Q: What does r2SCAN+rVV10 give for the band of the O-H stretch of OH bonded to La (one mode per cell) at the reacting site after the step La-O-H* + HfCl4 → La-O-HfCl3* + HCl (earlier: LaCp3 binds at O-H and loses Cp as CpH, then H2O replaces the grafted group's Cp with OH, releasing CpH (twice)) on α-cristobalite SiO2(101) with 4.9 single silanols per nm² (1.6 nm² cell) (remark: such values missed their lab check in r2SCAN+rVV10; the product may have lower forms)?
A: The harmonic wavenumber is 3858 cm-1, the anharmonic wavenumber (Morse estimate) is 3672 cm-1 and the harmonic wavenumber with D in place of H is 2809 cm-1.